Computed values

1. zinc blende Al0.67Sc0.33N doped with 8.33% Lu on the cation sites, fully relaxed Al28Sc16Lu4N48 supercell, one special quasi-random structure: r²SCAN+rVV10 effective coordination number of N 3.8, mean bond length around N 1.972 Å
2. wurtzite Al0.75Sc0.25N with Hf on 6.25% of the cation sites and compensating vacancies on 2.08% of the cation sites, (0001) film at 0% biaxial strain, one quasi-random Al32Sc12Hf3N48 cell: r²SCAN+rVV10 effective coordination number of N 3.7, mean bond length around N 1.942 Å
3. boron-doped wurtzite Al0.75Sc0.25N (4.17% of cation sites), fully relaxed Al34Sc12B2N48 supercell, one special quasi-random structure: r²SCAN+rVV10 effective coordination number of N 3.7, mean bond length around N 1.907 Å
4. wurtzite GaN alloyed with Li and Ta at 12.5% and 12.5% of the cation sites, respectively, fully relaxed Ga36Li6Ta6N48 supercell, one special quasi-random structure: r²SCAN+rVV10 effective coordination number of N 3.8, mean bond length around N 1.955 Å
5. wurtzite AlN with Ca on 16.7% of the cation sites and Ge on 16.7% of the cation sites, stress-free, one quasi-random Al32Ca8Ge8N48 cell: r²SCAN+rVV10 effective coordination number of N 3.5, mean bond length around N 1.905 Å
6. (Zn, Ti) co-doped layered hexagonal AlN with 12.5% Zn and 12.5% Ti on the cation sites, layers held flat, fully relaxed Al36Zn6Ti6N48 supercell, one special quasi-random structure: r²SCAN+rVV10 effective coordination number of N 4.5, mean bond length around N 1.962 Å
7. boron-doped wurtzite Al0.67Sc0.33N (4.17% of cation sites), fully relaxed Al30Sc16B2N48 supercell, one special quasi-random structure: r²SCAN+rVV10 effective coordination number of N 3.4, mean bond length around N 1.894 Å
8. wurtzite AlN alloyed with Zn and Hf at 16.7% and 16.7% of the cation sites, respectively, (0001) film, +3% epitaxial strain, one Al32Zn8Hf8N48 SQS supercell: r²SCAN+rVV10 effective coordination number of N 3.8, mean bond length around N 1.960 Å
9. wurtzite GaN alloyed with Sr and Ti at 4.17% and 4.17% of the cation sites, respectively, fully relaxed Ga44Sr2Ti2N48 supercell, one special quasi-random structure: r²SCAN+rVV10 effective coordination number of N 3.9, mean bond length around N 1.950 Å
10. (Mg, Ta) co-doped layered hexagonal AlN with 16.7% Mg and 8.33% Ta on the cation sites, layers held flat, film constrained in plane to the (0001) net of the wurtzite phase, equibiaxial strain -2%, alloy modeled by one Al36Mg8Ta4N48 SQS: r²SCAN+rVV10 effective coordination number of N 3.4, mean bond length around N 1.821 Å
11. Gd-doped layered hexagonal Al0.75Sc0.25N (12.5% of cation sites, layers held flat), fully relaxed Al30Sc12Gd6N48 supercell, one special quasi-random structure: r²SCAN+rVV10 effective coordination number of N 4.2, mean bond length around N 2.031 Å
12. wurtzite AlN alloyed with Li and P at 16.7% and 16.7% of the cation sites, respectively, fully relaxed Al32Li8P8N48 supercell, one special quasi-random structure: r²SCAN+rVV10 effective coordination number of N 3.2, mean bond length around N 1.804 Å
13. zinc blende AlN with Ca on 33.3% of the cation sites and Ta on 16.7% of the cation sites, stress-free, one quasi-random Al24Ca16Ta8N48 cell: r²SCAN+rVV10 effective coordination number of N 3.0, mean bond length around N 1.949 Å
14. polar orthorhombic (Pca21) HfO2 with Ta on 3.12% of the cation sites and N on 1.56% of the anion sites, stress-free, one quasi-random Hf31TaO63N cell: r²SCAN+rVV10 effective coordination number of N 3.6, mean bond length around N 2.095 Å
15. rs-Al0.75Sc0.25N doped with 2.08 cation% Zn and 2.08 anion% O, fully relaxed Al35Sc12ZnN47O supercell, one special quasi-random structure: r²SCAN+rVV10 effective coordination number of N 5.8, mean bond length around N 2.075 Å, effective coordination number of O 5.6, mean bond length around O 2.144 Å
16. yttrium-doped wurtzite Al0.75Sc0.25N (8.33% of cation sites), (0001) film, +3% epitaxial strain, one Al32Sc12Y4N48 SQS supercell: r²SCAN+rVV10 effective coordination number of N 3.7, mean bond length around N 1.976 Å
17. wurtzite GaN alloyed with Be and Ti at 12.5% and 12.5% of the cation sites, respectively, fully relaxed Ga36Be6Ti6N48 supercell, one special quasi-random structure: r²SCAN+rVV10 effective coordination number of N 3.9, mean bond length around N 1.920 Å
18. sphalerite-structure AlN:(Sr,Sn) with 4.17 at.% Sr and 4.17 at.% Sn relative to all cations, fully relaxed Al44Sr2Sn2N48 supercell, one special quasi-random structure: r²SCAN+rVV10 effective coordination number of N 3.8, mean bond length around N 1.904 Å
19. La-doped layered hexagonal Al0.67Sc0.33N (16.7% of cation sites, layers held flat), film constrained in plane to the (0001) net of the wurtzite phase, equibiaxial strain -2%, alloy modeled by one Al24Sc16La8N48 SQS: r²SCAN+rVV10 effective coordination number of N 3.0, mean bond length around N 1.925 Å
20. La-doped layered hexagonal Al0.67Sc0.33N (16.7% of cation sites, layers held flat), fully relaxed Al24Sc16La8N48 supercell, one special quasi-random structure: r²SCAN+rVV10 effective coordination number of N 3.7, mean bond length around N 2.037 Å
21. wurtzite AlN alloyed with Li and V at 16.7% and 16.7% of the cation sites, respectively, fully relaxed Al32Li8V8N48 supercell, one special quasi-random structure: r²SCAN+rVV10 effective coordination number of N 3.7, mean bond length around N 1.882 Å
22. wurtzite AlN alloyed with Mg and Hf at 8.33% and 8.33% of the cation sites, respectively, (0001) film, -1% epitaxial strain, one Al40Mg4Hf4N48 SQS supercell: r²SCAN+rVV10 effective coordination number of N 3.9, mean bond length around N 1.905 Å
23. wurtzite AlN alloyed with Zn and Ti at 16.7% and 16.7% of the cation sites, respectively, (0001) film, 0% epitaxial strain, one Al32Zn8Ti8N48 SQS supercell: r²SCAN+rVV10 effective coordination number of N 3.9, mean bond length around N 1.911 Å
24. wurtzite AlN with Li on 8.33% of the cation sites and Ti on 16.7% of the cation sites, stress-free, one quasi-random Al36Ti8Li4N48 cell: r²SCAN+rVV10 effective coordination number of N 3.9, mean bond length around N 1.902 Å